| Compound | Symmetry | Case | Method | Result | measured |
|---|---|---|---|---|---|
| Ce2O2S | #164 | - | DFT (PBEsol) | lattice constant a 3.900 Å; lattice constant c 6.685 Å; density 6.493 g/cm³; mean distance to the nearest neighbour 2.452 Å; shortest distance between two atoms 2.334 Å | a = 4.01, c = 6.83 Å (Ce2O2S type), density 5990 kg/m³, or 5.99 g/cm³ |
| RhNiCu2 | C2/m | - | DFT (PBEsol) | lattice constant a 8.497 Å; lattice constant b 2.563 Å; lattice constant c 4.385 Å; density 10.23 g/cm³; mean distance to the nearest neighbour 2.513 Å; β of the conventional cell 101.0 ° | - |
| In4Se3S | - | Sb substituting for Se (site 3 of 3) in a sheet, 1 in 12 | r2SCAN meta-GGA | lattice constant a 4.039 Å; lattice constant b 6.996 Å; height between the outermost atoms 5.416 Å; mean distance from the doped site to its 3 nearest neighbours 2.764 Å; change in area per atom 2.148 % | - |
| Fe7B3 | #186 | P-for-B substitution (PB), on 1 of 12 sublattice sites | DFT (PBEsol) | lattice constant a 7.035 Å; lattice constant c 4.301 Å; mean distance from the doped site to its 6 nearest neighbours 2.145 Å; change in volume per atom 1.919 % | - |
| TiS | #187 | Sc-for-Ti substitution (ScTi), on 1 of 18 sublattice sites | r2SCAN meta-GGA | lattice constant a 3.278 Å; lattice constant c 3.225 Å; mean distance from the doped site to its 6 nearest neighbours 2.528 Å; change in volume per atom 1.162 % | - |
| K2NaZnF6 | #87 | Al-for-Zn substitution (AlZn), on 1 of 4 sublattice sites | DFT (PBEsol) | lattice constant a 5.824 Å; lattice constant c 8.276 Å; mean distance from the doped site to its 6 nearest neighbours 1.825 Å; change in volume per atom -1.494 % | - |
| Y3Sb2Se | #164 | P-for-Se substitution (PSe), on 1 of 4 sublattice sites | r2SCAN meta-GGA | lattice constant a 4.283 Å; lattice constant c 10.49 Å; mean distance from the doped site to its 6 nearest neighbours 2.888 Å; change in volume per atom -0.498 % | - |
| hexagonal Ni3Sn | - | Cd-for-Ni substitution (CdNi), on 1 of 18 sublattice sites | r2SCAN meta-GGA | lattice constant a 5.304 Å; lattice constant c 4.273 Å; mean distance from the doped site to its 12 nearest neighbours 2.704 Å; change in volume per atom 3.406 % | - |